Computed values

Task: estimate the PBEsol ΔSCF on r2SCAN+rVV10 geometries result for a surface Co atom (bonded to 9 Co, and to O and C of the adsorbate; 0.1 Å above the adsorbate-free surface's top heavy atom; one of 2 alike) beside reacted W(CO)6 (split into C5O5W (on Co) and CO (on Co)) on uncovered (0001) face of cobalt (coverage 1.19 per nm²) (remark: its lab check passed, but had no case like this; other products may be lower; about the mean of a spin-split line).
Answer: Co 2p3/2 chemical shift referenced to the substrate's own Co 2p3/2 line -0.20 eV

Task: estimate the RPBE ΔSCF on r2SCAN+rVV10 geometries result for a surface Co atom (bonded to 7 Si, and to C of the adsorbate; 0.3 Å below the adsorbate-free surface's top heavy atom) beside reacted Co(CO)3(NO) (split into C2CoNO3 (on Co and Si) and CO (on Co)) on CoSi2(111) without adsorbates, its outer trilayer consisting of one Co plane between two Si planes (coverage 0.91 per nm²) (remark: its lab check passed, but had no case like this; other products may be lower).
Answer: Co 2p3/2 chemical shift referenced to the substrate's own Co 2p3/2 line 0.50 eV